Computed values

KLaO2 in R-3m, +2.4% biaxial strain in the (10-10) plane
functional: LDA
hole mass (harmonic mean over directions): 1.570 m_e
energy relative to the unstrained cell: 8.484 meV/atom
mean in-plane stress, positive in tension: 3.255 GPa

O9 Pb3 Sn1 Ti2 in Cm, monoclinic, [001]–[010] shear strain: +3%
functional: MACE-MPA-0 (machine-learned potential)
energy relative to the unstrained cell: 2.069 meV/atom
shear stress: 1.722 GPa

Hf1 N5 Ti2 Zr2 in C2/m, monoclinic, -1% (001) biaxial strain
functional: PBE
volume: 11.0 Å³ per atom

CsCl-type LiAg in Pm-3m, +1% uniaxial strain along [110]
functional: PET-OMat-S (machine-learned potential)
energy relative to the unstrained cell: 0.099 meV/atom
uniaxial stress, positive in tension: 0.235 GPa

N5 Ti4 Zr1 in I4/m, tetragonal, +2% (001) biaxial strain
functional: r2SCAN
volume: 10.4 Å³ per atom

Cr1 Hf1 Mo2 in P2/m, monoclinic, [010]–[100] shear strain: +3.38%
functional: PBEsol
mean distance to the nearest neighbour: 2.626 Å
shortest distance from Mo to its first shell of neighbours: 2.604 Å
longest distance from Mo to its first shell of neighbours: 3.290 Å

B2 Mg3 Se6 in Pnnm, orthorhombic
functional: MACE-MPA-0 (machine-learned potential)
shear modulus (Hill average): 21.16 GPa
Young's modulus (Hill average): 55.02 GPa
Poisson's ratio (Hill average): 0.300
longitudinal speed of sound in a polycrystal: 4.361 km/s
transverse speed of sound in a polycrystal: 2.331 km/s
elastic Debye temperature: 276.5 K

Ba4 O15 Pb1 Sn5 in P4/mmm, tetragonal
functional: PBE
calculated band gap: 0.53 eV